Simulation summary

Task: estimate the r2SCAN result for monoclinic zirconium tantalum carbide ZrTaC (C2/m).
Answer: average distance from the Ta site to its 3 nearest neighbors 2.166 Å